First-principles data

MgCd3S2Te2 (Cm) by B3PW91 => calculated VBM–CBM gap 2.02 eV
KNaTl2O2 (Cm), Zn substituting for Tl (site 1 of 2), 1 in 12 by r2SCAN (remark: doubtful) => M_tot per cell 0.266 μ_B, largest on-site spin moment 0.010 μ_B
lanthanum dititanate(110) (C2/m), 11.6-Å-thick slab by r²SCAN+rVV10 => VBM depth below vacuum 6.31 eV
FrAgSnCl4F2 (C2) by SOGGA => ΔEf -1.52 eV per atom
Mo4Se3Te5 (Pm), S substituting for Se (site 1 of 3), 1 in 6 by r²SCAN+rVV10 => substitution energy E_sub -0.31 eV
Ti6O (Cmmm), (010) surface, 12.2 Å film by PBEsol => density of states within about 0.2 eV of the Fermi energy 1.148 states/eV per atom
intermetallic Pt5Ag4(100) (I4/mmm), 8.5-Å-thick slab by SevenNet-0 (machine-learned potential) => surface energy γ 1.61 J/m²
Nb3VMo2Si4 (niobium vanadium molybdenum silicide) (Amm2) by HSE06 => average volume per atom 14.7 Å³/atom
CsAuClF2(100) (C2/m), 9.4-Å-thick slab by WC => VBM depth below vacuum 5.73 eV
Cd4GeSiO8 (P2/m), neutral O vacancy defect (next to 1 Si), periodic cell with 28 atoms by mBEEF => calculated widest DOS gap near the Fermi level EF 0.579 eV, calculated HOMO-LUMO gap 0.249 eV
CaLa2ThN4 (calcium lanthanum thorium nitride) (I4/mmm), Ce-on-Th substitution, 1 out of 4 by PBEsol => substitution energy E_sub 0.59 eV
SrCaNF (R3m), (11-20) surface, 5.4 Å film by r2SCAN => EA 1.99 eV
intermetallic Ba3SrMg8 (R3m) by MS-PBEl => density of states within about 0.4 eV of the Fermi energy 0.848 states/eV per atom
Ga3AlPSb3(11-20) (P3m1), 4.2-Å-thick slab by LDA => EA 3.83 eV
Al3PAsSb (C222), N substituting for As, 25% N by PBEsol0 => calculated widest DOS gap near the Fermi level EF 1.367 eV, calculated HOMO-LUMO gap 1.367 eV
intermetallic RhCu (I41/amd) by SevenNet-l3i5 (machine-learned potential) (remark: without LO-TO splitting) => highest Γ-point phonon frequency 191 cm^-1